First-principles data

formula & case & method & ¹⁴N isotropic hyperfine coupling constant [MHz] & dipolar hyperfine coupling T of ¹⁴N (A∥ = A_iso + 2T) [MHz] & e²Qq/h (¹⁴N) [MHz] & asymmetry parameter of the electric-field-gradient (EFG) tensor & site spin magnetisation (Voronoi-cell integration) [electrons] & s-projected spin magnetization within the atom's PAW sphere [electrons] \\
\hline
w-AlN & gold on the aluminum site (Au_{Al}), charge -1, spin 1/2, about C3v symmetry, nucleus: N with 4 Al at 1.88 to 1.91 Å, 4.78 Å from the atom with the most spin, mean of 3 alike & HSE06 & 2.39 & 0.81 & -0.14 & 0.69 & 0.014 & 0.001 \\